DFT results

* aqueous [Fe(NH3)4(H2O)2]³⁺, octahedral, sextet: B3LYP-D4/C-PCM with no outer waters length of the Fe–ammine bond 2.131 Å, Fe–OH₂ distance 2.084 Å
* [Fe(NH₃)₃(H₂O)₃]³⁺(aq), octahedrally coordinated, sextet spin state: B3LYP-D4/C-PCM with no outer waters length of the Fe–ammine bond 2.105 Å, Fe–OH₂ distance 2.091 Å